Calculated properties

According to LAK with a full core hole on r²SCAN geometries, an O atom (neighbours Ga at 1.82 Å (which has 4 O), Ga at 1.94 Å (5 O), Zn at 1.99 Å (4 O)) in amorphous InGaZnO4 quenched at 270 K/ps (undefected host, quenched structure no. 8, broadening width 1 eV, energies corrected to reproduce the experimental peak in ZnO) (remark: not checked against measurements; a learned potential made the glass) has an O K-edge σ_abs at peak 1 of 4 of 1.10 Mb, a cross section at the 2nd of 4 maxima in the O K-edge NEXAFS of 0.63 Mb, an O K-edge absorption cross section at the 3rd of 4 peaks of 0.57 Mb and an absolute height of the 4th of 4 oxygen K-edge XAS peaks of 0.65 Mb.
At the r²SCAN with half a core hole level, an O atom (neighbours Ga at 1.88 Å (which has 4 O), Zn at 2.07 Å (4 O), Zn at 2.10 Å (4 O), In at 2.17 Å (6 O)) in amorphous multicomponent oxide with In, Ga and Zn cations in a mole ratio of 2:1:3 (undefected host, quenched structure no. 2, broadening width 1 eV, energies corrected to reproduce the experimental peak in ZnO) (remark: not checked against measurements; a learned potential made the glass) shows an O K-edge σ_abs at peak 1 of 3 of 1.30 Mb, a cross section at the 2nd of 3 maxima in the O K-edge NEXAFS of 1.11 Mb and an O K-edge absorption cross section at the 3rd of 3 peaks of 0.43 Mb.
At the r²SCAN with half a core hole level, an O atom (neighbours Ga at 1.82 Å (which has 4 O), Ga at 1.86 Å (4 O), Zn at 1.98 Å (4 O)) in amorphous multicomponent oxide with In, Ga and Zn cations in a mole ratio of 1:1:2 (undefected host, quenched structure no. 8, broadening width 1 eV, energies corrected to reproduce the experimental peak in ZnO) (remark: not checked against measurements; a learned potential made the glass) shows an absorption cross-section at the only O K-edge peak of 1.31 Mb.
At the r²SCAN with a full core hole level, an O atom (neighbours Zn at 1.99 Å (which has 4 O), In at 2.17 Å (6 O), In at 2.22 Å (5 O), In at 2.23 Å (6 O)) in amorphous In-Zn oxide (In:Zn = 5:1) (defect-free, quenched sample 3, 1 eV broadening, energy scale calibrated to ZnO's measured peak) (remark: not checked against measurements; a learned potential made the glass) shows an O K-edge σ_abs at peak 1 of 3 of 1.02 Mb, a cross section at the 2nd of 3 maxima in the O K-edge NEXAFS of 0.72 Mb and an O K-edge absorption cross section at the 3rd of 3 peaks of 0.76 Mb.
According to r²SCAN with a full core hole, an O atom (of a hydroxyl; neighbours Ga at 1.87 Å (which has 4 O), In at 2.07 Å (6 O); H at 1.019 Å; 1.02 Å from the defect) at interstitial H (charge +1; as a hydroxyl; nearest metals Ga at 2.4 Å, In at 2.6 Å, In at 2.9 Å, In at 2.9 Å and In at 3.1 Å) in amorphous multicomponent oxide with In, Ga and Zn cations in a mole ratio of 3:2:1 (smeared by 1 eV, energy axis anchored to the peak position measured for ZnO) (remark: not checked against measurements; a learned potential made the glass; includes a lasting rearrangement of the glass) has an O K-edge σ_abs at peak 1 of 2 of 0.75 Mb and a cross section at the 2nd of 2 maxima in the O K-edge NEXAFS of 1.29 Mb.
According to r²SCAN with a full core hole, an O atom (neighbours Ga at 1.81 Å (which has 4 O), Zn at 1.83 Å (3 O), Zn at 1.96 Å (4 O); 2.87 Å from the defect) at an O vacancy (charge +2; the missing O was bonded to 1 In, 1 Ga and 1 Zn; nearest metals Zn at 2.4 Å, Ga at 2.8 Å, In at 2.9 Å, Ga at 3.1 Å and Ga at 3.2 Å) in amorphous multicomponent oxide with In, Ga and Zn cations in a mole ratio of 1:2:1 (smeared by 1 eV, energy axis anchored to the peak position measured for ZnO) (remark: not checked against measurements; a learned potential made the glass) has an O K-edge σ_abs at peak 1 of 3 of 1.27 Mb, a cross section at the 2nd of 3 maxima in the O K-edge NEXAFS of 0.87 Mb and an O K-edge absorption cross section at the 3rd of 3 peaks of 0.38 Mb.
At the LAK with a full core hole on r²SCAN geometries level, an O atom (neighbours Ga at 1.91 Å (which has 5 O), Zn at 2.08 Å (4 O), In at 2.16 Å (6 O), In at 2.17 Å (6 O)) in amorphous multicomponent oxide with In, Ga and Zn cations in a mole ratio of 2:2:1 (undefected host, quenched structure no. 7, broadening width 1 eV, energies corrected to reproduce the experimental peak in ZnO) (remark: not checked against measurements; a learned potential made the glass) shows an O K-edge σ_abs at peak 1 of 3 of 1.22 Mb, a cross section at the 2nd of 3 maxima in the O K-edge NEXAFS of 0.74 Mb and an O K-edge absorption cross section at the 3rd of 3 peaks of 0.82 Mb.
According to r²SCAN with half a core hole, an O atom (neighbours Zn at 1.87 Å (which has 3 O), Zn at 1.99 Å (4 O), Zn at 2.00 Å (4 O), Zn at 2.03 Å (4 O); 2.8 Å from the defect) at an O vacancy (charge +2; the missing O was bonded to 1 In and 3 Zn; nearest metals Zn at 1.6 Å, Zn at 2.2 Å, Zn at 2.2 Å, In at 3.2 Å and In at 3.3 Å) in amorphous oxide of In and Zn in the atomic ratio 1:2 (smeared by 1 eV, energy axis anchored to the peak position measured for ZnO) (remark: not checked against measurements; a learned potential made the glass; includes a lasting rearrangement of the glass) has an O K-edge σ_abs at peak 1 of 3 of 1.04 Mb, a cross section at the 2nd of 3 maxima in the O K-edge NEXAFS of 1.16 Mb and an O K-edge absorption cross section at the 3rd of 3 peaks of 0.51 Mb.